First-principles data

an independent-particle absorption spectrum (r2SCAN, shifted to HSE06's gap) gives trigonal rubidium hexafluorogermanate (gap: HSE06, wavelength: 589, thickness: 500) (remark: on HSE06's gap) an absorption coefficient at 589 nm of 0.00 per μm, a limiting solar efficiency of a film 500 nm thick of 0.0 %, a refractive index at 589 nm of 1.45, a birefringence at 589 nm of 0.010 and a Abbe number of 114.0. Experiment gives Rb2GeF6 (phase not stated) a refractive index of 1.3898 (at 589 nm, least principal value).